1. BaSrZr2O6 in P4/mmm, P4/mmm-type order, 33% pairs of dissimilar atoms: rigid-ion Morse (force field) configurational energy (Fm-3m ordering taken as zero) -1.759 meV/atom
2. LuGaO3 in C2/m: r²SCAN (remark: doubtful: it includes the strain energy of another functional's geometry) enthalpy of formation -2.86 eV per atom
3. ordered Cd0.5Zn0.5O in Cm, under biaxial strain of -1.5% in the (001) plane: PBE a-axis length 12.45 Å, b-axis length 3.392 Å, unit-cell edge length c 8.419 Å, density 6.051 g/cc, nearest-neighbor distance averaged over all atoms 2.063 Å, shortest bond length from O to its first coordination sphere 1.997 Å
4. RuPdSi4 in P4/mmm: PET-OMat-S (machine-learned potential) lowest optical-branch frequency at the BZ center (negative for an imaginary mode) 102.7 1/cm
5. K3NbO8 in I-42m: r²SCAN enthalpy of formation -1.58 eV per atom
6. ordered MoSe1.5S0.5, 2D sheet: MACE-MPA-0 (machine-learned potential) enthalpy of formation -0.73 eV per atom
7. cubic barium zirconium oxide: PBE (remark: doubtful) total (electronic + ionic) dielectric constant 65.3; vs experiment: static permittivity 43 (cubic perovskite)
8. tungsten(VI) sulfide in P4/ncc: WC harmonic mean of the directional hole effective masses 1.551 m₀